First-principles data

With HSE06 hybrid DFT, we obtain for a V atom in place of Mo in an isolated MoS<sub>2</sub> monolayer (2H polytype) with both in-plane lattice constants expanded by 2% (remark: such sites, shapes and spins missed their lab check) a separation between the V atom and its closest neighbour, S, for q = -1 of 2.35 Å and a q<sub>Bader</sub>(V), charge state -1 of 1.49 e.
With HSE06 hybrid DFT, we obtain for vanadium on Hf's site in free-standing monolayer 1T-HfS2 (remark: such sites, shapes and spins missed their lab check) a separation between the V atom and its closest neighbour, S, for q = 0 of 2.38 Å, a q<sub>Bader</sub>(V), charge state 0 of 1.74 e, a total spin magnetisation (q = -1) of 2 μ_B, a separation between the V atom and its closest neighbour, S, for q = -1 of 2.49 Å, a q<sub>Bader</sub>(V), charge state -1 of 1.60 e and a total spin magnetisation (q = -2) of 3 μ_B.